| crystal | space group | case | method | density of states within about 0.2 eV of the Fermi level [states/eV per atom] |
|---|---|---|---|---|
| ordered PtGe₀.₅Si₀.₅ (100) surface | Pmn2₁ | 7.3 Å thick film | LDA | 0.430 |